crystal, system, functional, remark, Si-H distance in the transition state (breaking bond) [Å], magnitude of the transition state's imaginary frequency (rigid slab) [cm-1], net Bader charge on the adsorbate in the transition state [e], zero-point correction to the forward barrier [eV]
"transfer of one hydrogen atom from SiH(CH3)3* to the surface, leaving Si(CH3)3*, on Mo(110) initially covered with 2.3 Cp rings/nm²", 1.75 nm² surface supercell, rev-vdW-DF2, -, 1.61, 90, -0.15, -0.01
dissociation of adsorbed SiH2I2 into adsorbed SiHI2 and H on PF3-precovered Ni/Si-terminated NiSi(111) (2.6 PF3/nm²), 1.16 nm² surface supercell, rev-vdW-DF2, "the barrier may be too high, as the path starts above the reactants' lowest state; the layer rearranges into a higher form than its reference, and a lower one may exist", 1.61, 79, -0.01, -0.04